Calculated properties

With rev-vdW-DF2, we obtain for the band of the Zr-O stretch of OH bonded to Zr (the lower in wavenumber of 2 such; 2 modes per cell) at the reacting site before the step Zr-O-H* + Hf(NMe2)4 → Zr-O-Hf(NMe2)3* + HNMe2 (earlier: ZrCl4 binds at O-H and loses Cl as HCl, then H2O replaces the grafted group's Cl with OH, releasing HCl (three times)) on SiO2(101) (α-cristobalite, 4.9 single silanols/nm²) (cell covering 1.6 square nanometres) (remark: such values missed their lab check in r2SCAN+rVV10; less sure, as it couples to atoms that were held) a harmonic vibrational frequency (intensity-weighted average) of 554 1/cm. With rev-vdW-DF2, we obtain for the band of the Si-Cl stretch of Cl bonded to Si (one mode per cell) at the reacting site before the step Cl* + H* → HCl(g) (with both atoms from the first of two neighbouring top atoms that aren't dimerised (SiH-Cl and SiH-H); each site atom also has an outer H) on Si(001)-(2×1) slab with the remaining surface sites passivated by hydrogen (cell covering 2.4 square nanometres) a harm. freq. of 510 1/cm.